Simulation summary

We ran r2SCAN+rVV10 on a Si atom (bonded to 2 Cl, and to N and Ti of the surface) of intact adsorbed SiCl2 on clean TiN(100) slab (areal coverage of 0.86 per square nanometer) and found that its internuclear distance of the silicon-chlorine bond is 2.17 Å, its interatomic distance of the Si-N bond (adsorbate to substrate) is 1.80 Å, its interatomic distance of the Si-Ti bond (adsorbate to substrate) is 2.48 Å and its height above the topmost non-hydrogen atom of the adsorbate-free surface is 1.8 Å.